Calculated properties

HSE06 run on CrPd8 in I4/mmm, (100) surface, 4.1 Å film (remark: not the ground state; doubtful) finished: WF = 4.41 eV
HSE06 run on Cd2Zn5S5Se2 in R3m, rhombohedral, Cl_S (site 4 of 5), 1 out of 15 finished: calculated largest eigenvalue gap in the neighborhood of the Fermi level = 1.737 eV, calculated energy gap between occupied and unoccupied states = 0.000 eV